Calculated properties

Task: estimate the rVV10 result for BN (Fm-3m).
Answer: bulk modulus 354 GPa
Experimentally, BN (zinc blende, F-43m) has a bulk modulus of 400 GPa (300 K).